First-principles data

PBE0-D3(BJ) run on gaseous SeCl(NMe2) finished: Se-Cl distance (centre to ligand) = 2.226 Å, Se-N distance (centre to ligand) = 1.777 Å, intrinsic atomic orbital charge on the central Se = 0.41 e, Bader charge on the central Se = 0.69 e
ωB97X-D3(BJ) run on gaseous SeCl(NEtMe)⁺, doublet, cation of: chloro(ethylmethylamido)selenium (remark: the ion is at best metastable) finished: Se-Cl distance = 2.095 Å, Se-N distance = 1.772 Å, Cl-Se-N angle = 102 degrees
ωB97X-D3(BJ) run on gaseous SeCl⁻, singlet, anion of: selenium monochloride finished: Se-Cl distance = 2.240 Å
ωB97X-D3(BJ) run on gaseous SeCl(OMe)⁺, doublet, cation of: chloro(methoxo)selenium finished: Se-Cl distance = 2.074 Å, Se-O distance = 1.693 Å, Cl-Se-O angle = 105 degrees
PBE0-D3(BJ) run on gaseous SeCl(NHtBu) finished: Se-Cl distance (centre to ligand) = 2.229 Å, Se-N distance (centre to ligand) = 1.769 Å, intrinsic atomic orbital charge on the central Se = 0.42 e, Bader charge on the central Se = 0.71 e